At the WC level, W2IrPt [Pmm2, orthorhombic] ((100) in-plane biaxial strain of -2.25%) shows a D(E) averaged from about 0.2 eV below to about 0.2 eV above EF of 0.522 states/eV per atom and an average band velocity magnitude at EF of 4.903 10⁵ m/s. According to revPBE, Zn2SeTe [P-6m2, hexagonal] has a D(E) averaged from about 0.2 eV below to about 0.2 eV above EF of 0.190 states/eV per atom and an average band velocity magnitude at EF of 4.847 10⁵ m/s. According to rev-vdW-DF2, TaNb2N3 [P-6m2, hexagonal] (remark: doubtful) has a D(E) averaged from about 0.2 eV below to about 0.2 eV above EF of 0.086 states/eV per atom. According to vdW-DF-cx, LiLaPbP2 [Pmmm] (-1.5% biaxial strain in the (001) plane) has a D(E) averaged from about 0.2 eV below to about 0.2 eV above EF of 0.286 states/eV per atom and an average in-plane normal stress (+ tensile, − compressive) of -2.380 GPa. According to r2SCAN, In2NP [P3m1, trigonal] (cell parameters taken from In2NAs) has a D(E) averaged from about 0.2 eV below to about 0.2 eV above EF of 0.122 states/eV per atom. According to PBEsol, Fe3NiB4 [Imm2, orthorhombic] ((010) in-plane biaxial strain of -1.2%) has a D(E) averaged from about 0.2 eV below to about 0.2 eV above EF of 0.543 states/eV per atom, a spin polarisation near the Fermi level of -54.05 %, a largest local magnetic moment (spin contribution) of 1.277 μ_B, an energy relative to the unstrained structure of 3.443 meV atom⁻¹ and an average in-plane normal stress (+ tensile, − compressive) of -5.766 GPa. At the PBE level, LaAuGe [P63mc, hexagonal] (remark: doubtful) shows a D(E) averaged from about 0.2 eV below to about 0.2 eV above EF of 0.178 states/eV per atom. According to PBEsol, AuIn [P3m1, trigonal] has a D(E) averaged from about 0.2 eV below to about 0.2 eV above EF of 0.377 states/eV per atom and an average band velocity magnitude at EF of 8.985 10⁵ m/s. According to PBEsol, MgLa6In [P4/mmm, tetragonal] (cell parameters taken from MgLa6Al) has a D(E) averaged from about 0.2 eV below to about 0.2 eV above EF of 1.274 states/eV per atom. At the LDA level, Rh3Co7 [P3m1] (-2% biaxial strain in the (0001) plane) shows a D(E) averaged from about 0.2 eV below to about 0.2 eV above EF of 1.124 states/eV per atom, a spin polarisation near the Fermi level of -13.44 % and a largest local magnetic moment (spin contribution) of 1.642 μ_B. At the r2SCAN level, SrZrSe3 [P63/mmc] (at 1.5 GPa) (remark: doubtful) shows a D(E) averaged from about 0.2 eV below to about 0.2 eV above EF of 0.127 states/eV per atom. At the PBEsol level, FeCoMnNi [Pmmm, orthorhombic] (cell parameters taken from FeCoPtNi) (remark: doubtful) shows a D(E) averaged from about 0.2 eV below to about 0.2 eV above EF of 1.478 states/eV per atom and a spin polarisation near the Fermi level of -29.62 %. At the SCAN level, ZrMn2 [Fd-3m, cubic] shows a D(E) averaged from about 0.2 eV below to about 0.2 eV above EF of 1.224 states/eV per atom, a spin polarisation near the Fermi level of -18.06 % and a largest local magnetic moment (spin contribution) of 2.021 μ_B. At the GFN1-xTB (tight binding) level, a freestanding sheet of germanium shows a D(E) averaged from about 0.2 eV below to about 0.2 eV above EF of 0.086 states/eV per atom and a mean in-plane stiffness (2D Young's modulus) of 48.45 N/m. According to r2SCAN, Heusler TiCo2Mn [Fm-3m] (remark: doubtful) has a D(E) averaged from about 0.2 eV below to about 0.2 eV above EF of 0.347 states/eV per atom, an average band velocity magnitude at EF of 4.145 10⁵ m/s, a spin polarisation near the Fermi level of 78.68 %, a Voigt–Reuss–Hill shear modulus of 97.13 GPa, a VRH Young's modulus of 244.1 GPa and an elastic tensor component C11 of 259.5 GPa. At the PBEsol level, Cu3Al2 [C2/m] (+1.5% biaxial strain in the (001) plane) shows a D(E) averaged from about 0.2 eV below to about 0.2 eV above EF of 0.199 states/eV per atom. According to AM05, AgAl [R-3m, rhombohedral] has a D(E) averaged from about 0.2 eV below to about 0.2 eV above EF of 0.336 states/eV per atom, a Drude plasma energy ħω_p averaged over directions of 8.073 eV, an intraband plasma energy for polarisation parallel to the basal plane of 8.492 eV, an ωp ∥ c of 7.162 eV, a directionally averaged resistivity–mean free path product of 8.699 10⁻¹⁶ Ω m² and a resistivity–mean free path product in the basal plane of 7.651 10⁻¹⁶ Ω m². At the PBEsol level, Ca2HfNbO6 [P4/mmm, tetragonal] (cell parameters taken from Sr2HfNbO6) shows a D(E) averaged from about 0.2 eV below to about 0.2 eV above EF of 0.236 states/eV per atom. At the LDA level, MoSiC2 [P3m1] (+3% uniaxial strain along [0001], other dimensions held) shows a D(E) averaged from about 0.2 eV below to about 0.2 eV above EF of 0.294 states/eV per atom, an average band velocity magnitude at EF of 3.764 10⁵ m/s, an energy relative to the unstrained structure of 13.29 meV atom⁻¹ and a uniaxial stress (tension positive) of 13.21 GPa. According to vdW-DF-cx, SbVAs2F2 [P-6m2] has a D(E) averaged from about 0.2 eV below to about 0.2 eV above EF of 0.365 states/eV per atom. According to PW91, RbGaOSe [Pmm2, orthorhombic] (cell parameters taken from KGaOSe) has a D(E) averaged from about 0.2 eV below to about 0.2 eV above EF of 0.168 states/eV per atom and an average band velocity magnitude at EF of 3.868 10⁵ m/s. According to PBEsol, V4TaC5 [I4/mmm, tetragonal] has a D(E) averaged from about 0.2 eV below to about 0.2 eV above EF of 0.531 states/eV per atom. According to r2SCAN, Cu2SeTe [P-6m2, hexagonal] (-0.8% [0001] uniaxial strain) has a D(E) averaged from about 0.2 eV below to about 0.2 eV above EF of 0.572 states/eV per atom, an average band velocity magnitude at EF of 6.387 10⁵ m/s, an energy relative to the unstrained structure of 0.107 meV atom⁻¹ and a uniaxial stress (tension positive) of -0.353 GPa. At the PBEsol level, NbAl [Cmmm, orthorhombic] shows a D(E) averaged from about 0.2 eV below to about 0.2 eV above EF of 0.450 states/eV per atom, an average band velocity magnitude at EF of 5.406 10⁵ m/s, a Voigt–Reuss–Hill shear modulus of 74.72 GPa, a VRH Young's modulus of 193.1 GPa, a Poisson's ratio (Voigt–Reuss–Hill average) of 0.292 and a longitudinal wave speed cL in a polycrystal of 6.473 km/s.